Calculated properties

DFT (r2SCAN) gives Cd9SnSe8 (R3m) (far pair) (remark: doubtful) a net magnetic moment of the simulation cell (spin only) of 4 μ_B and an energy of the pair relative to the two isolated defects of -0.191 eV. DFT (r2SCAN) gives a neutral O vacancy in monoclinic AgMnO2 (#12) (supercell of 36 atoms) (remark: not the ground state) a net magnetic moment of the simulation cell (spin only) of 36 μ_B and a maximum site-projected spin moment of 3.530 μ_B. DFT-PBEsol gives a neutral Cs vacancy in rhombohedral CsCrSe2 (#166) (supercell of 52 atoms) a net magnetic moment of the simulation cell (spin only) of 38 μ_B and a maximum site-projected spin moment of 3.005 μ_B. rev-vdW-DF2 gives a Nb dopant on a Zr site (site 1 of 3) in trigonal HfZr3S7Se (#156) (1/9 substitution) (remark: doubtful: the moment doesn't fit the electron count, so bands are partly filled on this k-mesh) a net magnetic moment of the simulation cell (spin only) of 0.635 μ_B and a maximum site-projected spin moment of 0.261 μ_B.